Simulation summary

1. As3CuGe2 in Imm2, (010) face, 5.9 Å thick film: r2SCAN+SOC D(E) averaged from about 0.2 eV below to about 0.2 eV above EF 0.218 states/eV per atom
2. AlGa2Ta in I4/mmm: HSE03 calculated energy gap 0.00 eV
3. La2MgO6Pt in P21/c, (010) face, 5.6 Å thick film: MACE-MPA-0 (machine-learned potential) specific surface energy 1.22 J m⁻²
4. Ag2CuIn4 in C2/m, (001) surface, 5.4 Å film: GGA-PBEsol workfunction 4.25 eV
5. Au4Ag3Bi in Pmma, neutral Au-on-Ag antisite (site 1 of 3), 32-atom cell, from the pure elements: SCAN+rVV10 (remark: doubtful: it includes the strain energy of another functional's geometry) defect formation energy 0.12 eV
6. HgI2Mg in P63/mmc, neutral missing mercury atom, 32-atom cell, μi = μi(pure element): PET-OMat-S (machine-learned potential) defect formation energy -0.05 eV
7. Na2ScSbS4 in P2/m: DFT-LDA cell volume per atom 20.3 Å^3/atom
8. Cu5Si in Cm, neutral Si-on-Cu antisite (site 3 of 5), 36-atom cell, Cu-rich: r2SCAN+D3(BJ) defect formation energy 0.41 eV
9. CuGaMg3PdY3 in P-6, copper-site cadmium, 25% Cd doping: GGA-PBEsol D(E) averaged from about 0.4 eV below to about 0.4 eV above EF 0.706 states/eV per atom
10. As4Si2Sn in P-42m, neutral arsenic-on-tin antisite defect, 28-atom cell, μi = μi(pure element): r²SCAN defect formation energy 0.75 eV
11. CaI4Tl2 in C2/m, (100) face, 19.6 Å thick film: optB88-vdW (remark: doubtful: the cells may differ in a second way, such as a distortion that only some of them made, so their differences needn't come from the stated change) E_vac − E_VBM 5.93 eV
12. Cd7Se3Te4 in P1, tellurium-site arsenic (site 2 of 4), on 1 of 8 sublattice sites: GGA-PBEsol energy of substitution 1.37 eV
13. BrClO2Tl2 in Pmm2, bromine-site tellurium, on 1 of 4 sublattice sites: HSE06+D3 calculated largest spacing between adjacent energy levels near the Fermi level 1.188 eV, calculated HOMO-LUMO gap 1.188 eV, cell spin magnetic moment 1 Bohr magnetons, max. atomic spin moment ms 0.676 Bohr magnetons
14. C5Ta4V5W in P3m1, tantalum-site zirconium (site 2 of 4), 25% Zr doping: r²SCAN D(E) averaged from about 0.4 eV below to about 0.4 eV above EF 0.489 states/eV per atom
15. C2HfIn2V3 in P3m1: r²SCAN a-axis lattice constant 3.093 Å, length of lattice vector c 13.84 Å, ρ_calc 8.473 g/cm3, mean NN distance 2.288 Å, min. internuclear distance 2.039 Å
16. Co6CuTi5 in C2/m, neutral missing titanium atom (site 1 of 3), 24-atom cell, μi = μi(pure element): HSE (remark: doubtful: it includes the strain energy of another functional's geometry) defect formation energy 2.67 eV
17. Mo3WZr2 in R-3m, neutral tungsten-on-zirconium antisite defect, 24-atom cell, μi = μi(pure element): HSE (remark: doubtful: it includes the strain energy of another functional's geometry) defect formation energy 1.78 eV
18. AgAuK2Te4Zr in C222: r²SCAN heat of formation -0.89 eV/atom
19. BiSb2Sc4 in I-42d, antimony-site germanium, on 1 of 8 sublattice sites: optB88-vdW (remark: doubtful: it includes the strain energy of another functional's geometry) energy of substitution 0.26 eV
20. WGeAs in C2/m, (010) surface, 6.5 Å film: GGA-PBEsol specific surface energy 1.88 J m⁻²
21. As3Be4Na in P4/mmm, sodium-site mercury, on 1 of 8 sublattice sites: r²SCAN a-axis lattice constant 3.712 Å, length of lattice vector c 9.657 Å, average of the 8 shortest interatomic distances from the doping site 3.355 Å, ΔV_atom/V_atom 1.729 %
22. NO5Sc5 in C2/m: r²SCAN a-axis lattice constant 9.949 Å, b lattice parameter 4.347 Å, length of lattice vector c 6.234 Å, ρ_calc 4.142 g/cm3, mean NN distance 2.152 Å, lattice angle β of the conventional cell 108.6 °
23. As3BGaIn in P1, gallium-site iron (site 2 of 2), on 1 of 4 sublattice sites: r2SCAN+rVV10 (remark: doubtful: the moment doesn't fit the electron count, so bands are partly filled on this k-mesh) cell spin magnetic moment 3.222 Bohr magnetons, max. atomic spin moment ms 2.948 Bohr magnetons
24. AuCu5, (10-10) surface slab, ~12 Å thick ({11-20} of the parent hexagonal lattice), outermost Cu replaced by Ag: GGA-PBEsol workfunction 4.32 eV
25. GeI2Sr4Te in P2/m, neutral germanium-on-iodine antisite defect (site 1 of 2), 32-atom cell, μi = μi(pure element): r²SCAN defect formation energy 3.49 eV
26. Pt4S3Se3Te2 in Cm, two-dimensional (2D) nanosheet, 1L: r2SCAN+SOC (remark: doubtful) E_vac − E_VBM 5.27 eV
27. wurtzite aluminum nitride, aluminum-site sodium, on 1 of 24 sublattice sites: r2SCAN50 (remark: doubtful: the run may have ended in a false, metastable or unconverged electronic or spin state) calculated largest spacing between adjacent energy levels near the Fermi level 3.329 eV, calculated HOMO-LUMO gap 0.000 eV, max. atomic spin moment ms 0.660 Bohr magnetons [lab value: undoped AlN (wurtzite, P63mc): band gap = 6.2 eV (298 K)]
28. Al4Cu5 in I4/mmm: HISS D(E) averaged from about 0.2 eV below to about 0.2 eV above EF 0.203 states/eV per atom
29. CoCu3Sc4 in P4/mmm, copper-site zinc (site 1 of 2), on 1 of 12 sublattice sites: r2SCAN+rVV10 (remark: doubtful) cell spin magnetic moment 2.411 Bohr magnetons
30. Cs2ZnSnTe2Se2 in C2: DFT-LDA bulk elastic modulus 24 GPa
31. Co3IrZr2 in R-3m, neutral missing iridium atom, 24-atom cell, μi = μi(pure element): MACE-MPA-0 (machine-learned potential) defect formation energy 3.39 eV
32. N3NbTiW in P3m1, neutral missing nitrogen atom (next to 3 Nb and 3 W), 24-atom simulation cell: BEEF-vdW D(E) averaged from about 0.4 eV below to about 0.4 eV above EF 0.507 states/eV per atom